Computed values

| compound | system | theory | remark | log K for binding at 25 °C |
|---|---|---|---|---|
| displacement of 2 H₂O from [Mn(H₂O)₆]²⁺(aq) by C₂O₄²⁻(aq) to form [Mn(C₂O₄)(H₂O)₄](aq) | ligand, in any protonation state: oxalate | ωB97M-V/C-PCM//B3LYP-D4 with no outer waters | the same calculation in ωB97M-V/SMD missed its lab check | 18.9 |